First-principles data

Within ωB97X-D3(BJ), an intermediate of the gas-phase ligand exchange RhF6 + SiCl4 → RhClF5 + SiCl3F (quartet, whose only reacting bonds are the old Rh-F and the new Si-F) is found to have a Rh-F distance (bond that the reaction breaks) of 2.17 Å, a Rh-F Mayer bond order (bond that the reaction breaks) of 0.21, a Si-Cl distance (bond that the reaction breaks) of 5.84 Å, a Si-Cl Mayer bond order (bond that the reaction breaks) of 0.00, a Rh-Cl distance (bond that the reaction forms) of 4.09 Å and a Rh-Cl Mayer bond order (bond that the reaction forms) of 0.00.